| Compound | Symmetry | System | measured | Functional | Result |
|---|---|---|---|---|---|
| NbRhCoGa | I-4m2 | Sn substituting for Ga, 12.5% Sn | - | r²SCAN | lattice parameter a 3.946 Å; cell length c 7.180 Å; mean dopant–neighbour distance over the 12 closest atoms 2.767 Å; change in cell volume per atom 1.402 % |
| Co$_4$InS$_8$ | F$\bar{4}$3m, No. 216 | - | - | GGA-PBEsol | lattice parameter a 9.631 Å; crystallographic density D$_x$ 4.514 g/cm³; mean nearest-neighbour distance 2.244 Å; shortest interatomic distance 2.208 Å |
| V$_2$Co$_2$Au | P4/mbm, No. 127 | - | - | GGA-PBEsol | lattice parameter a 6.789 Å; cell length c 2.693 Å; crystallographic density D$_x$ 11.15 g/cm³; mean nearest-neighbour distance 2.444 Å; shortest interatomic distance 2.388 Å |
| defect chalcopyrite zinc gallium selenide | - | - | a = 5.496, c = 10.99 Å (defect chalcopyrite, 298 K, structure uncertain) | r²SCAN | lattice parameter a 5.567 Å; cell length c 10.94 Å |